Calculated properties

We ran r²SCAN molecular dynamics on one impact of a neutral 25 eV Ar atom on hydroxylated monoclinic HfO2(-111), with 2.3 terminal OH and 2.3 bridging OH per nm², after 4.6 exchanges per nm² of OH for Cl (incident along the normal, aimed at a point 0.1 Å from the highest Hf atom, on a line that passes 1.97 Å from Cl 1.2 Å above the top and 0.10 Å from Hf 0.3 Å below the top, slab at 0 K, depths below the host's highest atom, negative above it) (remark: the total energy wasn't well conserved; one trajectory, not a mean) and found that its kinetic energy of the projectile at t = 1.2 fs is 25.01 eV, its kinetic energy of the projectile at t = 7.1 fs is 24.91 eV, its kinetic energy of the projectile at t = 13 fs is 24.27 eV, its kinetic energy of the projectile at t = 19 fs is 22.38 eV, its kinetic energy of the projectile at t = 25.2 fs is 18.27 eV and its kinetic energy of the projectile at t = 33.4 fs is 1.91 eV. When one impact of a neutral 25 eV Xe atom on Si0.5Ge0.5(100)-(2×1), with one Cl on each dimer atom (incident along the normal, on a line that passes 0.53 Å from Cl 2.0 Å above the top and 1.22 Å from Ge at the top, slab at 0 K, depths below the host's highest atom, negative above it) is calculated with r²SCAN molecular dynamics (remark: one trajectory, not a mean), the kinetic energy of the projectile at t = 97.4 fs is 3.01 eV, the kinetic energy of the projectile at t = 255.9 fs is 0.43 eV, the kinetic energy of the projectile at t = 423.9 fs is 0.83 eV, the kinetic energy of the projectile at t = 546.9 fs is 1.76 eV and the kinetic energy of the projectile at t = 693.9 fs is 2.00 eV.